Simulation summary

trigonal AlSiTe3 (P-31m, #162) was studied in HSE06, where its electronic permittivity equals 9.16, its refractive index equals 3.03, its birefringence equals 0.784, its reflectance below the gap equals 0.253 and its electronic polarisability equals 25.5 Å³ per formula unit. Within HSE06, BaLaCuSe3 (Cmcm) is found to have an electronic permittivity of 6.22, a refractive index of 2.49, a birefringence of 0.153, a reflectance below the gap of 0.183 and an electronic polarisability of 25.0 Å³ per formula unit. NbCoGe (F-43m) was studied in r2SCAN, where its electronic permittivity equals 20.5, its ionic permittivity equals 11.4, its refractive index equals 4.52, its birefringence equals 0.000, its reflectance below the gap equals 0.407 and its electronic polarisability equals 9.43 Å³ per formula unit. Within HSE06, monoclinic Ni4Cs7F15 (P21/c, #14) is found to have an electronic permittivity of 2.33, a refractive index of 1.53, a birefringence of 0.009, a reflectance below the gap of 0.043 and an electronic polarisability of 36.0 Å³ per formula unit. monoclinic Mn2CaO6 (C2/m, #12) was studied in HSE06, where its electronic permittivity equals 7.40, its refractive index equals 2.72, its birefringence equals 1.701, its reflectance below the gap equals 0.214 and its electronic polarisability equals 17.2 Å³ per formula unit. Within r2SCAN, TaVO5 (Pnma) (remark: has imaginary modes) is found to have an electronic permittivity of 4.38, a refractive index of 2.09, a birefringence of 0.035, a reflectance below the gap of 0.125, an electronic polarisability of 14.6 Å³ per formula unit and a highest polar longitudinal frequency of 1073 cm-1. orthorhombic Sn3ZrF10 (Cmcm, #63) was studied in HSE06, where its electronic permittivity equals 3.05, its refractive index equals 1.75, its birefringence equals 0.069, its reflectance below the gap equals 0.074 and its electronic polarisability equals 20.2 Å³ per formula unit. hexagonal Ga2Cs3F9 (P63/mmc, #194) was studied in r2SCAN, where its electronic permittivity equals 2.20, its ionic permittivity equals 4.30, its refractive index equals 1.48, its birefringence equals 0.004, its reflectance below the gap equals 0.038 and its electronic polarisability equals 17.3 Å³ per formula unit. pseudo-hollandite Cr5TlS8 was studied in HSE06, where its electronic permittivity equals 8.70, its refractive index equals 2.95, its birefringence equals 0.254, its reflectance below the gap equals 0.244 and its electronic polarisability equals 44.6 Å³ per formula unit. trigonal BS (P-3m1, #164) was studied in HSE06, where its electronic permittivity equals 5.58, its refractive index equals 2.36, its birefringence equals 0.618, its reflectance below the gap equals 0.164 and its electronic polarisability equals 4.01 Å³ per formula unit. Within r2SCAN, orthorhombic AlCaSr2O4F (Fmmm, #69) is found to have an electronic permittivity of 3.21, an ionic permittivity of 12.6, a refractive index of 1.79, a birefringence of 0.008, a reflectance below the gap of 0.080 and an electronic polarisability of 12.2 Å³ per formula unit. Within HSE06, hexagonal Y2O2Se (P63/mmc, #194) is found to have an electronic permittivity of 4.89, a refractive index of 2.21, a birefringence of 0.006, a reflectance below the gap of 0.142 and an electronic polarisability of 11.7 Å³ per formula unit.